Computed values

When triclinic CuNiF₅ (P-1) is calculated with r2SCAN+U, the net magnetization is 0.00 μ_B/atom. When monoclinic Sb₂OSe₂ (C2/m) is calculated with HSE06, the calculated Eg^dir is 1.28 eV. We ran r2SCAN+U on TlMoF8 (I-4m2) (remark: the magnetic order is undecided) and found that its net magnetization is 0.10 μ_B/atom. We ran r²SCAN on orthorhombic YB (Cmcm) and found that its ΔEf is -0.45 eV atom⁻¹.